Calculated properties

Si dangling bond (backed by two Ge and one O) with Al in place of the Si near the interface of HfO2/SiO2 on Si0.75Ge0.25(001) strained to Si, 0.4 Å into Si0.75Ge0.25 from interface 4, the lower-side (001) Si0.75Ge0.25–SiO2 interface / HSE06 (remark: one site in one model; a hybrid's energy for a metal is a doubtful reference; not checked against measurements) / passivation reaction energy (negative if exothermic) exchanging atoms with fcc Al and Si (Fermi level at mid-gap of Si0.75Ge0.25) -0.72 eV
orthorhombic Hf0.5Zr0.5O2(100) slab supported on non-crystalline SiO2, Si atom (bonded to 4 O at 1.59 to 1.82 Å; 2.9 Å from the defect's centre; 6.1 Å into the amorphous SiO2 from the interface) at an O vacancy (charge +2; 4.6 Å into the amorphous SiO2 from the interface) in a stack / r²SCAN ΔSCF on HSE06 geometries (remark: atoms' shifts narrowly missed their lab check; one small model of the interface; the alloy is an ordered stand-in; atoms move off their sites; the frozen core made Si's shifts 12% too large in test molecules; not converged with the cell's size) / Si 2p CLS vs. the same atom with the defect absent 1.47 eV
(413) twin boundary in MoSi2 with the C11b structure / PBEsol + Landauer transport (remark: the same calculation in r2SCAN missed its lab check on pure metals' clean boundaries; sensitive to the cell, as the crystal has few channels) / RA product 29.9 fΩ m² / ⟨R⟩, average electron reflection probability 80.0 % / Landauer G/A 0.02673 ×10¹⁵ S/m²
Pt-substituted Mo3Si(110) (Si-terminated, one Si → Pt, site depth 3.2 Å) / RPBE on rescaled rev-vdW-DF2 geometries (remark: the same calculation in rev-vdW-DF2 missed its lab check on pure metals) / substitutional energy of Pt at the Si site (μ_Pt and μ_Si from the pure solids) 0.75 eV
monoclinic MoOBr3 (space group No. 14) / r²SCAN+rVV10//rev-vdW-DF2 (remark: not checked against measurements; open d shells are described poorly without a U) / Gibbs free energy of formation at 200 °C in the harmonic approximation, from solid Mo, O2 gas at 1 bar and Br2 gas at 1 bar -0.941 eV/atom / Gibbs free energy of formation at 300 °C in the harmonic approximation, from solid Mo, O2 gas at 1 bar and Br2 gas at 1 bar -0.878 eV/atom / Gibbs free energy of formation at 400 °C in the harmonic approximation, from solid Mo, O2 gas at 1 bar and Br2 gas at 1 bar -0.816 eV/atom
gas-phase dissociative ionization e⁻ + GaH2(SMe) → GaH(SMe) + H⁺ + 2 e⁻ / CCSD(T)//ωB97X-D3(BJ) (remark: not checked against measurements) / thermochemical threshold Eth(0 K) 17.00 eV
amorphous 4:2:3 indium-gallium-zinc oxide, O atom (of a hydroxyl; neighbours Zn at 2.02 Å (which has 5 O), Zn at 2.03 Å (4 O), In at 2.45 Å (6 O); H at 0.973 Å; 0.97 Å from the defect) at interstitial H (charge +1; as a hydroxyl; nearest metals Zn at 2.4 Å, In at 2.5 Å, Zn at 2.5 Å, In at 2.6 Å and In at 2.6 Å), broadened by 1 eV, energy scale aligned to the experimental peak of ZnO / LAK with a full core hole on r²SCAN geometries (remark: not checked against measurements; a learned potential made the glass) / O K-edge absorption cross section at the 1st of 3 peaks 1.20 Mb / peak absorption cross section at the oxygen K edge (2nd peak out of 3) 1.34 Mb / O K-edge XANES peak cross-section (peak 3 of 3) 0.43 Mb
gas-phase dissociative ionization e⁻ + YCl2(OMe) → YCl2 + OCH3⁺ (rearranged) + 2 e⁻ / B2GP-PLYP-D3(BJ)//ωB97X-D3(BJ) (remark: not checked against measurements) / thermochemical threshold Eth(0 K) 12.22 eV
α-cristobalite SiO2(101) surface with 4.9 single silanol groups per nm², O atom (in C8H21HfN2O2; bonded to H and C; accepting 2 H bonds from O, donating an H bond to O) of the adsorbed product of the step O-Hf(NEtMe)3* + glycol → O-Hf(NEtMe)2(OCH2CH2OH)* + HNEtMe (earlier: Hf(NEtMe)4 binds at O-H and loses NEtMe as HNEtMe), surface concentration Γ = 0.61 nm⁻² / PBEsol ΔSCF on r²SCAN+rVV10 geometries (remark: not checked against measurements; the product may have lower forms) / core-level O 1s binding-energy shift (relative to O bonded to H and C in gaseous glycol, the mean over its unlike such atoms) 0.18 eV
sapphire (Al2O3), (V_O + C_O) complex, defect charge -1, electron spin 1/2, point symmetry ~C1 / r²SCAN on HSE06 geometries / total net spin on aluminum atoms 0.57 electrons / total net spin on carbon atoms 0.20 electrons / total net spin on oxygen atoms 0.23 electrons
Ru at the Σ5 [001] symmetric tilt grain boundary with (210) boundary plane in fcc Ir, substituted for Ir, areal solute concentration 3.03 atoms/nm² / PBEsol + SOC + Landauer transport (remark: the same calculation in r2SCAN missed its lab check on pure metals' clean boundaries; the solute hardly binds there; the solute's site lies off the boundary plane; may not be converged) / segregation-induced change in GB specific resistance 0.064 fΩ m² / RA product 0.560 fΩ m² / ⟨R⟩, average electron reflection probability 52.3 % / Landauer G/A 0.9332 ×10¹⁵ S/m²
clean copper (111) surface, HfCl4 adsorbed on a full inhibitor layer of methanethiol (bound by MeSH → CH3S* + ½ H2; 6.1 per nm²), 1.48 nm² surface unit cell / r²SCAN+rVV10 (remark: the inhibitors move aside, over an unknown barrier) / shortest distance from the molecule's Hf to an inhibitor's S 2.70 Å / vertical distance of the precursor's Hf above the undisturbed layer's highest heavy atom 1.0 Å / adsorbate net charge from Bader analysis -0.22 e
amorphous WO3 with an OH density of 4.1 nm⁻², as a model of native W oxide, reaction OH* + AcOH → OAc* + H2O (AcOH = acetic acid), 1.46 nm² supercell, gas pressure 10 Pa / transition-state theory on rev-vdW-DF2//r²SCAN+rVV10 (remark: this method missed its lab check on sticking probabilities; from a constrained structure, not a true saddle; one patch of a glass that a learned potential made; with estimated vibrations) / Ea(from adsorbed state, 250 °C) in the Arrhenius rate law 1.14 eV / log10 of the rate constant from the adsorbed state in s⁻¹ at 250 °C 3.1 / log10 of the reactive sticking probability at 250 °C -5.5
amorphous 1:1:2 indium-gallium-zinc oxide, O atom (bonded to 2 In and 2 Zn; 3.18 Å from the defect) at interstitial H (charge +1; as a hydroxyl; nearest metals Zn at 2.2 Å, Zn at 2.5 Å, In at 2.6 Å, In at 2.8 Å and In at 2.8 Å) / r²SCAN (remark: not checked against measurements; a learned potential made the glass; without the cell's charged background, about 0.2 eV higher per unit of positive charge; with the core hole its sign may differ) / initial-state ΔBE(O 1s) vs. the O mean in the defect-free film -0.12 eV / defect-induced initial-state shift in the O 1s binding energy of the same atom 0.04 eV
Ru(C2H5)* + O* -> Ru(CH3CH)* + OH* on Ru (10-15) / harmonic transition-state theory on rev-vdW-DF2 (remark: this method missed its lab check on barriers) / 200 °C forward rate constant per site at unit coverages, log10(k/s⁻¹) 1.3 / 300 °C forward rate constant per site at unit coverages, log10(k/s⁻¹) 3.3 / 400 °C forward rate constant per site at unit coverages, log10(k/s⁻¹) 4.7 / log10 of the reverse rate constant in s⁻¹ at 300 °C, per site at unit coverages 4.0
gas-phase dissociative ionization e⁻ + Ti(C5Me5)(OMe)3 → Ti(OMe)3⁺ + C5Me5 + 2 e⁻ / PBE0-D3(BJ)//ωB97X-D3(BJ) (remark: not checked against measurements) / thermochemical threshold Eth(0 K) 9.45 eV
first intermediate in the aqueous cleavage of the Si-N bond of SiH(NH2)2-NHSiH3 (a cluster model of hydrogen-rich nitride or polysilazane) by H3PO4, 3 further explicit waters, etchant at 1 mol/L, associative path; at this point: adduct / B3LYP-D4/C-PCM / Si–N distance to the leaving group 1.732 Å / internuclear separation R(Si–O) of the new bond 1.815 Å / angle of the new bond relative to the bond to the leaving group 90 degrees
InGaZnO4 in the amorphous state, O atom (neighbours Ga at 1.82 Å (which has 4 O), Zn at 1.95 Å (4 O), Zn at 1.98 Å (4 O), In at 2.48 Å (5 O)), non-defective cell, melt-quench realization 4, spectrum broadened by 1 eV, photon energies calibrated using the experimental ZnO peak / r²SCAN with half a core hole (remark: not checked against measurements; a learned potential made the glass) / O K-edge absorption cross section at the 1st of 4 peaks 1.10 Mb / peak absorption cross section at the oxygen K edge (2nd peak out of 4) 1.02 Mb / O K-edge XANES peak cross-section (peak 3 of 4) 0.84 Mb / cross section at the 4th of 4 maxima in the O K-edge XANES 0.73 Mb
pseudomorphic Mg on bare cubic TaN(100) / GGA-PBEsol (remark: the same calculation in r2SCAN+rVV10 missed its lab check on wetting; depends on the slab's thickness, as the crystal is unstable; a soft, vacancy-free slab, unlike the real crystal; the slab's layers can slide, which moves energies by 0.2 eV) / wetting energy per atom for monolayer 1 (relative to unstrained bulk metal, negative if wetting is favorable) -0.21 eV / energy change per atom on transferring metal from its unstrained bulk to monolayer 2 0.02 eV / excess surface energy of the monolayer-covered substrate over the bare substrate, bulk-metal reference -0.35 J m⁻² / energy released per atom on forming the first monolayer from free gas-phase atoms (positive if exothermic) 1.93 eV
H/Si0.5Ge0.5(100)-(2×1) with two H per dimer, one on each atom, C atom (in C5H9O2; bonded to H and 2 C) of reacted acetylacetone (enol) (turned into C5H9O2 (with H from the slab, on Si)), surface concentration Γ = 0.82 nm⁻² / r²SCAN ΔSCF on r²SCAN+rVV10 geometries (remark: not checked against measurements; one random arrangement of the alloy; other products may be lower) / C 1s XPS chemical shift vs. C bonded to H and 2 C in the free acetylacetone (Hacac) molecule -1.80 eV / initial-state part of the C 1s shift (relative to C bonded to H and 2 C in gaseous Hacac) -0.23 eV / final-state (screening) part of the C 1s shift (relative to C bonded to H and 2 C in gaseous Hacac) -1.57 eV
H2O adsorbed on hydroxylated monoclinic HfO2(-111), with 2.3 terminal OH and 2.3 bridging OH per nm², coverage 0.76 per nm², intact / r²SCAN+rVV10 (remark: not checked against measurements) / energy of adsorption, negative when adsorption is favorable -1.40 eV
gaseous AsHMe2, name: dimethylarsine / PBE0-D3(BJ)//ωB97X-D3(BJ) / vertical ionisation energy (VIE) 8.98 eV / adiabatic ionization energy 8.31 eV
amorphous 3:1:2 indium-gallium-zinc oxide, In atom (bonded to 6 O; 3.24 Å from the defect) at interstitial H (charge -1; as H on metal; nearest metals Zn at 1.7 Å, Zn at 1.7 Å, In at 3.0 Å, In at 3.2 Å and Ga at 3.3 Å) / LAK on r²SCAN geometries (remark: such values missed their lab check, which had only other elements; a learned potential made the glass; the structure isn't a minimum in HSE06; usually not the lowest form at this charge; includes a lasting rearrangement of the glass) / quadrupole coupling constant C_Q of ¹¹⁵In -104 MHz
one Sb atom on free-standing monolayer 1H-MoSe2 with O in place of one Se of the upper face / RPBE on r²SCAN+rVV10 geometries (remark: not checked against measurements; assumes that the spin changes freely) / Eb(top→bottom) through the sheet, referenced to the landing site 4.59 eV / crossing barrier from the lower face to the upper face, with the landed adatom as initial state 4.62 eV